[rev-vdW-DF2//r2SCAN+rVV10] model SiOCH: methylated a-SiO2, 2.8 Si-CH3 nm⁻², 1.4 OH nm⁻², reaction O-H* + B2H6 → O-BH2* + BH3* + H2 (with further changes of bonds), 1.45 nm² cell (remark: not checked against measurements; one patch of a glass that a learned potential made; other bonds change too; the slab may have a lower form): reaction energy (from the separated reactants to the adsorbed products) = 0.01 eV, reaction energy (from the separated reactants to the separated products) = 0.29 eV, desorption energy of the gaseous product = 0.28 eV
[rev-vdW-DF2] reaction Ru(C6H6)(chd)* → Ru(cyclo[CCHCHCHCHCH])(chd)* + H* on Ru(10-15), chd: 1,3-cyclohexadiene (remark: this method puts whole depositions too far uphill): reaction energy (each species adsorbed separately) = -1.94 eV